{"formula": "InAlGa2P4", "sg": "Cm", "case": "(010) face, 9.9 Å film", "xc": "GGA-PBE", "surface energy [J/m2]": 0.6}